Formula  Method  Remark  Activation barrier from the adsorbed reactant [eV]
Ru(cyclo-CCHCHCHCH)* → Ru* + cyclo-CCHCHCHCH* on Ru(10-15)  optB88-vdW//rev-vdW-DF2  the same calculation in rev-vdW-DF2 missed its lab check  0.87
CHCHCHCHCH* → CHCHCCHCH* + H* on Mo(110)  optB88-vdW//rev-vdW-DF2  the same calculation in rev-vdW-DF2 missed its lab check  0.48
the reaction CH3CH2CH2C* → CH3CH2CHC* + H* on Ir(211)  r²SCAN+rVV10//rev-vdW-DF2  the same calculation in rev-vdW-DF2 missed its lab check  0.38